Simulation summary

When the reaction Ru(cyclo[CCHCHCHCH])(Cp)* → Ru(Cp)* + cyclo[CCHCHCHCH]* on Ru(10-15) is calculated with RPBE//rev-vdW-DF2 (remark: this method puts whole depositions too far uphill), the ΔE_rxn (species adsorbed separately) is -0.79 eV.

When the reaction [C2H5O]* + Mo(NtBu)2(NMe2)2 → NMe2* + [C2H5O]Mo(NtBu)2(NMe2) (Mo(NtBu)2(NMe2)2 = bis(tert-butylimido)bis(dimethylamido)molybdenum) at a full inhibitor layer of ethanol (bound by EtOH → C2H5O* + ½ H2; 5.9 per nm²) on clean (110) facet of Mo (1.54 nm² of surface per supercell) is calculated with rev-vdW-DF2//r2SCAN+rVV10 (remark: not checked against measurements), the final-state energy with products adsorbed, relative to reactants at infinite separation is 0.53 eV.